DFT results

According to RPBE//rev-vdW-DF2, the carbon-depositing step CH₃C(C)CH* → CH₃CCH* + C* on mixed aluminum/ruthenium-terminated RuAl(110) has a forward activation barrier from the adsorbed reactant of 0.94 eV.

At the LAK on r2SCAN geometries level, an O atom (bonded to 3 Ga; 3.79 Å from the defect) at interstitial H (charge -1; as a hydroxyl; nearest metals Zn at 2.3 Å, Zn at 2.4 Å, Ga at 2.6 Å, Zn at 2.8 Å and Ga at 3.1 Å) in amorphous In-Ga-Zn oxide (In:Ga:Zn = 1:2:1) (remark: such values missed their lab check; a learned potential made the glass; metals trap two of the electrons, and in HSE06 such forms are almost never as stable as charge +1) shows a ¹⁷O quadrupole coupling C_Q (eQV_zz/h) of 4.15 MHz.

According to ωB97M-V//ωB97X-D3(BJ), the gas-phase silylation InF3 + Si2Cl6 → In(SiCl3)F2 + SiCl3F (remark: not checked against measurements) has a reaction enthalpy ΔHr (298 K) of -148.4 kJ/mol, a Gibbs free energy of reaction at 100 °C and 1 bar of -154.7 kJ/mol, a Gibbs free energy of reaction at 200 °C and 1 bar of -156.4 kJ/mol, a Gibbs free energy of reaction at 300 °C and 1 bar of -158.2 kJ/mol and a Gibbs free energy of reaction at 400 °C and 1 bar of -160.1 kJ/mol.

At the r2SCAN+rVV10 level, the reaction SiH2(NEt2)2 → SiH2(NEt2)* + NEt2* (dissociative adsorption) on bare siloxane-terminated α-quartz SiO₂(0001) (in-plane supercell area of 1.44 nm²) (remark: the saddle may be that of another motion; charges from the smooth valence density) shows a total atomic charge from Bader analysis of the atoms that came from the gas, at the TS of 0.17 e.